DFT results

* monoclinic Y2RhSi2 (space group C2/m, #12): DFT (r2SCAN) avg. on-site spring constant k of Y 124 N/m, avg. on-site spring constant k of Rh 141 N/m, avg. on-site spring constant k of Si 134 N/m